Simulation summary

According to rev-vdW-DF2, solid Hf(C5H4tBu)2Cl2 (molecular crystal, space group P21, 2 formula units per primitive cell, hypothetical packing copied from the Ti analogue) has an average Hf–Cl bond length of 2.431 angstrom, an average Hf–C bond length of 2.508 angstrom, a nearest Cl–H distance between neighboring molecules of 2.56 angstrom, a nearest C–H distance between neighboring molecules of 2.64 angstrom and a closest intermolecular H···H contact of 2.16 angstrom.

At the rev-vdW-DF2 level, solid Hf(C9H13)(C5H5)Cl2 (C9H13 has SMILES CCCCc1ccc[cH-]1) (molecular crystal, space group Pna21, 4 formula units per primitive cell, hypothetical packing copied from the Zr analogue) shows an average Hf–Cl bond length of 2.427 angstrom, an average Hf–C bond length of 2.495 angstrom, a nearest Cl–H distance between neighboring molecules of 2.61 angstrom, a closest intermolecular H···H contact of 2.17 angstrom, a nearest C–H distance between neighboring molecules of 2.79 angstrom and a nearest Hf–Cl distance between neighboring molecules of 4.29 angstrom.

At the rev-vdW-DF2 level, solid Hf(C5H5)2(Me)Cl (P21/c molecular crystal, 4 f.u. per primitive unit cell, hypothetical packing using the Zr analogue as template, disorder reduced to one ordered configuration) shows an average Hf–Cl bond length of 2.427 angstrom, an average Hf–C bond length of 2.480 angstrom, a closest intermolecular H···H contact of 2.13 angstrom, a nearest C–H distance between neighboring molecules of 2.70 angstrom and a nearest Cl–H distance between neighboring molecules of 2.89 angstrom.